DFT results

optB86b-vdW run on CuAu7(SeO3)8 in P-1 finished: volume = 15.6 Å³/atom